We ran HSE06 hybrid DFT on cubic Cr4 Fe1 Na1 S8 (space group F-43m) and found that its largest atomic moment is 3.84 μB, its magnetisation is 0.31 T and its lead of parallel spins over the best other order is -51 meV per magnetic atom.
We ran r2SCAN+rVV10 on Sc3Se3S (space group P21/m) and found that its net magnetic moment is 0.00 μB per atom.
When tetragonal Mg1 N1 Sc1 (space group P4/nmm) is calculated with r2SCAN+rVV10, the formation energy is -1.36 eV per atom.
We ran r2SCAN meta-GGA on cubic ordered Mg0.125Zn0.875Se (space group F-43m) and found that its net magnetic moment is 0.00 μB per atom.